Simulation summary

According to RPBE at r2SCAN's lattice, a pair made of a Cl-for-C substitution and a P-for-C substitution in 4H-silicon carbide [P63mc, no. 186] (4H polytype, charge 0, Cs symmetry, local vibrational mode: the highest of 3, mainly a stretch of Si-P, in a phonon gap) (remark: its lab check passed, but had no case like this) has a harmonic wavenumber of 674 cm-1.